First-principles data

amorphous In-Ga oxide (In:Ga = 1:5), O atom (bonded to 2 In and 2 Ga at 1.87 to 2.43 Å), defect-free, quenched sample 7
functional: r2SCAN meta-GGA
remark: such values missed their lab check; a learned potential made the glass
quadrupole coupling C_Q of ¹⁷O: 2.28 MHz
field-gradient asymmetry η: 0.67

Bi atom inserted into amorphous W50Si20N30, initially placed in the largest voids and relaxed, averaged over sites
functional: r2SCAN meta-GGA
remark: a learned potential made the glass
Bader charge of Bi (at rest): 0.10 e
Bader volume of Bi (at rest): 21.9 Å³
magnetic moment of Bi (at rest): 0 μB
distance from Bi to its nearest atom (at rest): 2.70 Å